Calculated properties

| crystal | symmetry | case | method | remark | isotropic ⁶⁹Ga hyperfine coupling a [MHz] | axial ⁶⁹Ga hyperfine coupling b (A∥ = a + 2b) [MHz] |
|---|---|---|---|---|---|---|
| wurtzite GaN | P63mc | Li on Ga's site next to Mg on Ga's site, charge -1, spin 1, about Cs symmetry, nucleus: Ga with 4 N at 1.90 to 1.96 Å, 3.93 Å from the atom with the most spin, mean of 2 alike | DD-PBE0 on HSE06 geometries | the isotropic part lacks core polarization | -46.7 | 0.86 |